formula, space group, system, theory, remark, result
cubic titanium(IV) carbide, -, substitutional silicon impurity at the carbon site, RPBE, not checked against measurements, "one third of the trace of the isotropic elastic dipole tensor, Tr(P)/3 (positive if the defect expands the lattice) 17.1 eV"
carborundum, "F-43m, No. 216", "C_Si at the (111) intrinsic stacking fault, charge 0", r2SCAN (VASP), -, V_rel (far from the fault) -9.6 Å³